Simulation summary

crystal & symmetry & case & method & result \\
\hline
monoclinic PtTaSe4 & C2/c, No. 15 & - & PBE+D3(BJ) & energy of formation -0.49 eV per atom \\
hexagonal FeRbCl3 & P63/mmc, No. 194 & (10-10) face, 12.2 Å thick layer & DFT-r2SCAN & ionization potential 3.79 eV \\